DFT results

Crystal	Space group	Method	Surface energy [J/m²]
(101)-oriented Y2ThIr surface	Pnma	r2SCAN	1.18